DFT results

Formula & Space group & expt. & Method & Result \\
\hline
cubic BaZrO₃ & - & electronic permittivity = 4 & DFT-PBEsol & orientationally averaged electronic relative permittivity εr,∞ 4.918 \\
La₅ScO₉ & P3m1 & - & RPBE & calculated energy gap 3.33 eV \\